DFT results

According to LAK on r²SCAN geometries, a Ga atom (bonded to 5 O; 2.88 Å from the defect) at interstitial H (charge -1; as H on metal; nearest metals Ga at 1.8 Å, In at 2.0 Å, Ga at 2.9 Å, In at 2.9 Å and In at 3.0 Å) in a-InGaZnO₄ (remark: such values missed their lab check; a learned potential made the glass; usually not the lowest form at this charge; the sign means little, as η is near 1) has a ⁷¹Ga C_Q of 17.9 MHz. At the r²SCAN on r²SCAN+rVV10 geometries level, an O atom (in C2F3O2; bonded to C, and to Hf of the surface; one of 2 alike) of the adsorbed product of the step OH* + CF3COOH → O2CCF3* + H2O on hydroxylated monoclinic HfO2(-111), with 2.3 terminal OH and 2.3 bridging OH per nm² (coverage 0.76 per nm²) (remark: the product may have lower forms) shows a ground-state q_Bader(O) of -1.24 e, a QTAIM charge of O in the presence of the core hole, including the hole's charge of -0.72 e and a Bader electrons gained by the adsorbate upon core-hole creation (overestimates the charge transfer) of 0.19. At the ωB97M-V//PBE0-D3(BJ) level, the gas-phase reaction TaF4(OiPr) → TaF4 + OiPr (remark: not checked against measurements) shows an enthalpy of bond dissociation at 298 K of 446.2 kJ/mol, a Δ_rG (298 K, 1 bar) of 397 kJ/mol, a Δ_rG (500 K, 1 bar) of 360 kJ/mol and a Δ_rG (700 K, 1 bar) of 323 kJ/mol. According to r²SCAN, diffusion of Se along the fcc Ag Σ5 (310)[001] symmetric tilt GB (remark: this method missed its lab check; may depend on the cell's width) has a Q along [001] (formation + migration) of 0.59 eV, an activation energy in the easiest direction minus the bulk value of -0.62 eV and a segregation-corrected activation energy difference, Q_gb + E_seg − Q_bulk (easiest direction) of -1.13 eV. At the r²SCAN level, Ge replacing Al complexed with a N vacancy in w-aluminium nitride (charge +2, atom: Ge with 3 N at 1.92 to 1.93 Å, part of the defect) shows a Ge Bader charge q (ground state) of 0.94 e. At the HSE06 (partly with r²SCAN force constants) + T-matrix and Boltzmann transport level, Fe on Si's site in 3C-SiC (space group F-43m) (neutral, 1e20 defects/cm³) (remark: the same calculation in r2SCAN missed its lab check; may not be converged in the phonon mesh; from a small supercell, whose images affect the defect strongly) shows a lattice thermal conductivity at 300 K with a boundary scattering length of 20 nm of 32.0 W/(m K), a lattice thermal conductivity at 300 K with a boundary scattering length of 100 nm of 74.7 W/(m K) and a lattice thermal conductivity at 300 K with a boundary scattering length of 1000 nm of 146 W/(m K). At the harmonic transition-state theory on rev-vdW-DF2 level, the loss of one H atom from adsorbed CHCCCH to the Ru(10-15) surface, leaving CHCCC* and H* (remark: this method missed its lab check on barriers) shows a lg(k_fwd/s⁻¹) at 200 °C of 6.5, a lg(k_fwd/s⁻¹) at 300 °C of 7.8, a lg(k_fwd/s⁻¹) at 400 °C of 8.7, a log₁₀(k_−1/s⁻¹), reverse step, per site with θ = 1 for each reacting adsorbate, T = 300 °C of 5.9 and a log10 of the probability of reaction per surface impingement from the gas at 300 °C of 0.0. At the r²SCAN level, an O atom (of a hydroxyl; neighbours In at 2.13 Å (which has 6 O), Ga at 2.20 Å (5 O), In at 2.25 Å (5 O); H at 0.972 Å; 0.97 Å from the defect) at interstitial H (charge +1; as a hydroxyl; nearest metals In at 2.8 Å, Ga at 2.9 Å, In at 2.9 Å, In at 3.1 Å and In at 3.1 Å) in amorphous In-Ga oxide (In:Ga = 3:1) (remark: such values missed their lab check; a learned potential made the glass; includes a lasting rearrangement of the glass) shows a ¹⁷O quadrupolar coupling constant C_Q of -6.37 MHz and an asymmetry parameter η of the electric field gradient tensor of 0.26. At the r²SCAN level, antipolar Pbca Hf₀.₅Zr₀.₅O₂ co-doped with 3.12% Ga and 3.12% Sc on the cation sublattice and charge-compensated by 1.56% vacancies on the O sublattice (zero external stress, random alloy modelled by one Hf₁₅Zr₁₅GaScO₆₃ SQS) (remark: not checked against measurements) shows a shortest pseudocubic lattice parameter of 5.023 angstrom, a second-longest pseudocubic lattice parameter of 5.082 angstrom and a longest pseudocubic lattice constant of 5.236 angstrom. At the rev-vdW-DF2//r²SCAN+rVV10 level, (benzene)(1,3-cyclohexadiene)ruthenium adsorbed on a full inhibitor layer of acetylacetone (enol) (bound by Hacac + NH2* → C5H7O2* + NH3; 3.4 per nm²), less one molecule per cell, on a-Si₃N₄ with 4.3 NH₂/nm² and 4.3 NH/nm² (1.16 nm² surface unit cell) (remark: not checked against measurements; one patch of a glass that a learned potential made; the slab has a lower form) shows a molecular adsorption energy (negative if bound) of -0.55 eV. At the rev-vdW-DF2//r²SCAN+rVV10 level, the reaction O-AlMe2* + NH2 → O-AlMe(CH2)* + NH3 (hydrogen abstraction by a radical; following O-H* + AlMe3 → O-AlMe2* + CH4; the grafted Al is bonded to one O and one OH of the surface) on α-cristobalite SiO2(101) with 4.9 single silanols per nm² (1.63 nm² cell) (remark: not checked against measurements) shows a reaction energy from separated reactants to separated products of -0.48 eV, a reaction energy from isolated reactants to adsorbed products (before desorption) of -0.80 eV and an energy required to desorb the gaseous product of 0.32 eV. According to RPBE, a two-monolayer pseudomorphic Ti film on Ta(110) (remark: the added element's arrangement is assumed) has a vacuum work function of 4.0 eV. At the a mean-field microkinetic model on optB88-vdW//rev-vdW-DF2 (worse than guessing on published processes) level, thermal ALD of CoSi2 on Si-terminated CoSi2(111) from Co2(CO)8, then SiH2I2 (doses: 10 Pa for 2 s then 100 Pa for 10 s, with 5 s purges) (remark: this model missed its lab check; growth from the precursor alone may be false; the model has no sink for the precursor's carbon, so any that stays limits growth; no growth of CoSi2, with solid SiC favoured; that may be false, as this functional puts deposition too far uphill; not yet steady) shows a net number of Co atoms deposited per unit area per cycle at 200 °C of 0.00 atoms/nm² and a net number of Si atoms deposited per unit area per cycle at 200 °C of 0.00 atoms/nm². At the r²SCAN level, a Zn atom (bonded to 4 O; to 3 O without the defect; 2.43 Å from the defect) at interstitial H (charge +1; as a hydroxyl; nearest metals Zn at 2.4 Å, Zn at 2.4 Å, In at 2.7 Å, In at 3.4 Å and Ga at 3.5 Å) in amorphous In-Ga-Zn-O (In:Ga:Zn = 2:2:1) (remark: such values missed their lab check; a learned potential made the glass) shows a ⁶⁷Zn quadrupolar coupling constant C_Q of -28.6 MHz and an asymmetry parameter η of the electric field gradient tensor of 0.54. At the RPBE//rev-vdW-DF2 level, surface decomposition of CH₃O* to CH₃* + O* on the Si termination of TiSi₂(111) in the C54 phase (remark: not checked against measurements) shows an energy change of the surface reaction, each species adsorbed on its own of -0.95 eV. At the r²SCAN+rVV10//rev-vdW-DF2 level, the reaction Ti(NH)Cl4* → TiCl4* + NH* on N/Ti-terminated TiN(100) (remark: this method puts whole depositions too far uphill) shows an energy change of the surface reaction, each species adsorbed on its own of 0.31 eV. According to RPBE//rev-vdW-DF2, the reaction BH2Cl* → BHCl* + H* on Ir(111) (remark: only an estimate, as no saddle converged) has an energy barrier for the surface reaction from the adsorbed initial state of 0.22 eV and an E_TS relative to the gas-phase reactant of -1.01 eV. According to scalar-relativistic ωB97M-V, an isolated neutral Cu–Pb atom pair (energies in the center-of-mass system, classical scattering by the repulsive branch of the lowest state identified) (remark: not checked against measurements) has a diffusion cross section at 100 eV of 4.74 Å², a diffusion cross section at 300 eV of 3.08 Å², a diffusion cross section at 1000 eV of 1.73 Å² and a diffusion cross section at 3000 eV of 0.959 Å². At the TASK level, interstitial H near the interface of pseudomorphic Si₀.₅Ge₀.₅ on Si(001) (depth 6.8 Å in Si (interface 1), bonded to 2 Si in charge state +1 and to 1 Si in charge state -1) (remark: one site in one model; a metastable level in HSE06; the same calculation in HSE06 missed its lab check) shows an energy of the +1/0 transition level relative to the valence-band edge of Si₀.₅Ge₀.₅ of 0.25 eV and an energy of the 0/-1 transition level relative to the valence-band edge of Si₀.₅Ge₀.₅ of 0.09 eV. According to HSE06, wurtzite-structure ZnS (stress-free, single domain) (remark: not checked against measurements) has an elastic constant C11 of 123 GPa, an elastic constant C12 of 56 GPa, an elastic constant C13 of 43 GPa, an elastic constant C33 of 143 GPa and an elastic constant C44 of 29 GPa. According to harmonic transition-state theory on RPBE//rev-vdW-DF2, HCOOH(a) → CHOH(a) + O(a) on the Mo(110) surface with a preadsorbed fluorine density of 7.1 atoms/nm² (1.12 nm² surface supercell) (remark: the layer rearranges into a higher form than its reference, and a lower one may exist; the barrier may be too high, as the path starts above the reactants' lowest state) has a lg(k_fwd/s⁻¹) at 200 °C of 10.9, a lg(k_fwd/s⁻¹) at 300 °C of 11.3, a lg(k_fwd/s⁻¹) at 400 °C of 11.6 and a log₁₀(k_−1/s⁻¹), reverse step, per site with θ = 1 for each reacting adsorbate, T = 300 °C of 5.3. According to r²SCAN-D4//ωB97X-D3(BJ), the gas-phase ion-pair formation e⁻ + C6F12O → CF3CFC(O)CF2CF3⁻ + CF3⁺ + e⁻ (parent molecule: perfluoro(2-methyl-3-pentanone)) (remark: not checked against measurements) has a thermochemical onset at 0 K of 8.88 eV. According to r²SCAN + transition-state theory with r²SCAN vibrations, Mo3Si (space group Pm-3n) (0.2 at.% excess Si) (remark: this method missed its lab check on diffusion in compounds; a lower path may exist) has a -d ln D/d(1/k_BT) at 300 °C, D being the net-transport (not tracer) diffusivity of Mo of 2.96 eV, a log10 of the mass-transport (non-tracer) diffusion coefficient of Mo in cm²/s at 100 °C of -42.8, a log10 of the mass-transport (non-tracer) diffusion coefficient of Mo in cm²/s at 300 °C of -28.9, a log10 of the mass-transport (non-tracer) diffusion coefficient of Mo in cm²/s at 400 °C of -25.0, a pre-exponential factor of the net-transport (not tracer) diffusion coefficient of Mo of 0.002 cm²/s and an activation volume for net-transport (non-tracer) diffusion of Mo of 0.57 atomic volumes. At the PBE0-D3(BJ)//ωB97X-D3(BJ) level, the gas-phase dissociative electron attachment e⁻ + ZnCl2(AsH3) → ZnCl(AsH3) + Cl⁻ (remark: not checked against measurements) shows a thermochemical onset at 0 K of 0.92 eV. At the LAK ΔSCF on r²SCAN geometries level, a Ga atom (neighbours O at 1.80, 1.82, 1.85 and 2.01 Å; nearest metal Zn at 2.87 Å; 2.4 Å from the defect) at interstitial H (charge +1; as a hydroxyl; nearest metals Ga at 2.4 Å, In at 2.6 Å, In at 2.6 Å, Zn at 2.7 Å and Zn at 2.9 Å) in amorphous In-Ga-Zn-O (In:Ga:Zn = 1:3:6) (remark: not checked against measurements; a learned potential made the glass; without the cell's charged background, about 0.2 eV higher per unit of positive charge) shows a Ga 2p core-level binding energy shift relative to the Ga average in the defect-free film of 0.08 eV. According to r²SCAN, the Cl_O defect in a-In-Ga-Zn-O with a cation ratio of In:Ga:Zn = 3:1:1 (charge -1, as a chloride ion, with two electrons trapped near it, with Cl bonded to In at 2.44 Å, In at 2.63 Å) (remark: a learned potential made the glass) has an ω_max of the defect (harmonic, host fixed) of 284 cm⁻¹ and a Bader charge of that Cl of -0.64 e. At the detailed balance with unit sticking on RPBE//rev-vdW-DF2 level, atomic F adsorbed on Al-terminated θ-CuAl2(001) (remark: the same calculation in rev-vdW-DF2 missed its lab check on binding energies) shows a log10 of the rate constant for desorption in s⁻¹ at 200 °C of -41.0, a log10 of the rate constant for desorption in s⁻¹ at 300 °C of -31.4 and a log10 of the rate constant for desorption in s⁻¹ at 400 °C of -24.6. According to HSE06, V_O in a-In-Ga-Zn-O (In:Ga:Zn = 1:1:2) (3-site average, 1 Ga + 2 Zn around O, E_F = E_CBM, chemical potential from ½O₂) (remark: a learned potential made the glass; not checked against measurements; some of its traps are shallow in r2SCAN, and may ionise in a larger cell) has an E_f (q = 0) of 3.63 eV. At the GGA-PBEsol level, polar orthorhombic (Pca21) Hf0.5Zr0.5O2 with uncompensated vacancies on 3.12% of the O sites ((001) film at 0% biaxial strain, one quasi-random Hf16Zr16O62 cell, single domain, axis 1 the long one and 3 along the polarization as counted from fluorite) (remark: not checked against measurements) shows an elastic constant C11 of 374 GPa, an elastic constant C22 of 370 GPa, an elastic constant C33 of 339 GPa, an elastic constant C23 of 121 GPa, an elastic constant C13 of 114 GPa and an elastic constant C12 of 152 GPa. According to PBE0-D3(BJ)//ωB97X-D3(BJ), gaseous CH2Ph (name: benzyl radical) (remark: not checked against measurements) has a first vertical ionization energy of 7.29 eV, an EA (vertical) of 0.71 eV and a VDE of the anion of 0.84 eV. According to ωB97M(2)//PBE0-D3(BJ), the gas-phase reaction SnH3I → SnH2I + H has an enthalpy of bond dissociation at 298 K of 308.3 kJ/mol. At the ωB97M-V/C-PCM//B3LYP-D4 with no outer waters and a literature proton hydration energy level, the acid dissociation [NbO(C₃H₂O₄)(OH)(H₂O)₂] ⇌ [NbO(C₃H₂O₄)(OH)₂(H₂O)]⁻ + H⁺ in water (ligand, in any protonation state: malonate) (remark: the same calculation in ωB97M-V/SMD missed its lab check) shows a −log K_a at 25 °C of -4.3.